Compound & Symmetry & Case & Theory & Remark & Result \\
\hline
aqueous-phase Si–C scission by F⁻ in the SiF₃-CH₂SiH₃ cluster model of SiC or SiCO & - & microsolvated by 3 extra waters, 1 mol/L etchant, associative route & LC-ωPBE-D3(BJ)/SMD//B3LYP-D4 & this method missed its lab check & ΔGRC relative to isolated reactants (T = 25 °C) 36.3 kJ mol⁻¹; Gibbs free energy of the first intermediate (adduct) relative to the separated reactants at 25 °C -3.8 kJ mol⁻¹; relative free energy of TS2 at 25 °C (Si-O bond formation, separated reactants taken as zero) 21.6 kJ mol⁻¹; relative free energy at 25 °C of the adduct formed as the second intermediate, with the sum of the isolated reactants set to zero 19.7 kJ mol⁻¹; Gibbs energy of the third transition state relative to the separated reactants (Si-C breaks and H transfer, 25 °C) 117.8 kJ/mol; relative free energy of the product complex (PC) at 25 °C, with the sum of the isolated reactants set to zero -89.6 kJ mol⁻¹ \\
wurtzite CdS & P63mc & interstitial Ni & r2SCAN+rVV10 with HSE06 band edges & a lower state may be missing & zero-phonon line energy E_ZPL for capture of a hole by the defect with charge 0 1.79 eV; relaxation energy for hole capture in charge state 0 0.71 eV; emission linewidth at room temperature for hole capture by the 0 charge state 0.46 eV \\
amorphous In-Ga-O with In:Ga = 1:5 & - & In atom (with a share of the trapped electrons; neighbours O at 2.12, 2.17, 2.17 and 2.21 Å; nearest metal In at 2.84 Å; 3.59 Å from the defect) at interstitial H (charge -1; as a hydroxyl; nearest metals Ga at 2.6 Å, Ga at 2.6 Å, In at 2.8 Å, Ga at 3.1 Å and Ga at 3.1 Å) & LAK ΔSCF on r2SCAN geometries & not checked against measurements; a learned potential made the glass; metals trap two of the electrons, and in HSE06 such forms are almost never as stable as charge +1; without the cell's charged background, about 0.2 eV higher per unit of positive charge & core-electron binding energy shift ΔCEBE of In 3d from the In mean in the defect-free film -0.67 eV \\
CF₄ on the hydroxylated (111) surface of cubic bixbyite Y₂O₃, 3.1 bridging OH nm⁻² & - & molecularly adsorbed at 0.52 per nm² & r2SCAN+rVV10 & - & slab deformation energy 0.00 eV; adsorbate distortion energy 0.00 eV; adsorbate-slab interaction energy, excluding deformation energies -0.40 eV; E_ads,nl (nonlocal dispersion part of the adsorption energy) -0.23 eV; change in zero-point vibrational energy on adsorption 0.02 eV; highest-frequency harmonic mode of the adsorbate 1265 1/cm \\
wurtzite GaN co-doped with Ca (8.33% of cation sites) and Zr (8.33% of cation sites) & - & unstressed single-domain crystal, disorder represented by a single Ga₄₀Ca₄Zr₄N₄₈ quasirandom cell & HSE06 hybrid DFT & not checked against measurements & e33 1.10 C m⁻²; e31 -0.44 C m⁻²; e15 -0.30 C m⁻²; clamped-film piezoelectric coefficient e31,f -0.84 C m⁻² \\
gaseous Mo(iPrCp) & - & name: (isopropylcyclopentadienyl)molybdenum & PBE0-D3(BJ)//ωB97X-D3(BJ) & - & ΔEel(S = 5/2 → S = 1/2) 0.33 eV; E_elec(S = 3/2) − E_elec(S = 5/2) 0.22 eV \\
hydroxylated α-Al₂O₃(0001) slab carrying 15.3 bridging OH groups per square nanometer of surface & - & surface O atom (bonded to H and 2 Al, and to Ge of the adsorbate; donating 2 H bonds to O; 0.1 Å above the adsorbate-free surface's top heavy atom) beside intact adsorbed GeH2, coverage 0.73 × 10¹⁴ cm⁻² & r2SCAN on r2SCAN+rVV10 geometries & - & ground-state partial charge on O from Bader analysis -1.46 e; Bader charge on O in the core-hole state, including the charge of the hole -0.94 e \\
cubic BAs & F4̄3m & C dopant on an As site (C_As), charge -1, atom: B with 4 As at 2.06 to 2.07 Å, 4.0 Å from the defect & PBEsol ΔSCF on r2SCAN geometries & such values missed their lab check, which had only other elements & B 1s core-level shift (CLS) referenced to the ideal bulk crystal -0.43 eV \\